DFT results

harmonic transition-state theory on RPBE//rev-vdW-DF2 run on the reaction Si(CH3)3(N(C(CH3)(NCH3))(CH3))* → Si(CH3)2(N(C(CH3)(NCH3))(CH3))* + CH3* on Ru(0001) (remark: the reactant is unbound in this method, so this means little) finished: log10 of the forward rate constant in s⁻¹ (200 °C) = 3.7, log10 of the forward rate constant in s⁻¹ (300 °C) = 5.2, log10 of the forward rate constant in s⁻¹ (400 °C) = 6.2
harmonic transition-state theory on rev-vdW-DF2 run on elementary step HCOOH* + F* ⟶ HCOO* + HF* on F-precovered Mo(110) at 7.1 F per nm², 1.12 nm² surface supercell (remark: this method missed its lab check on clean surfaces' barriers; the layer rearranges into a higher form than its reference, and a lower one may exist) finished: log10 of the forward rate constant in s⁻¹ (200 °C, per site at unit coverages) = 9.2, log10 of the forward rate constant in s⁻¹ (300 °C, per site at unit coverages) = 9.8, log10 of the forward rate constant in s⁻¹ (400 °C, per site at unit coverages) = 10.2
harmonic transition-state theory on RPBE//rev-vdW-DF2 run on surface reaction SiN(ads) → N(ads) + Si(ads) on Ir(211) finished: log10 of the forward rate constant in s⁻¹ (200 °C) = 5.9, log10 of the forward rate constant in s⁻¹ (300 °C) = 7.2, log10 of the forward rate constant in s⁻¹ (400 °C) = 8.1, log10 of the backward rate constant in s⁻¹ (300 °C, per site at unit coverages) = 0.9
harmonic transition-state theory on rev-vdW-DF2 run on the reaction Rh(Cp)* + O* → Rh(cyclo[CCHCHCHCH])* + OH* on Rh(111) (remark: this method missed its lab check on barriers) finished: log10 of the forward rate constant in s⁻¹ (200 °C, per site at unit coverages) = -2.7, log10 of the forward rate constant in s⁻¹ (300 °C, per site at unit coverages) = -0.1, log10 of the forward rate constant in s⁻¹ (400 °C, per site at unit coverages) = 1.8, log10 of the backward rate constant in s⁻¹ (300 °C, per site at unit coverages) = 2.2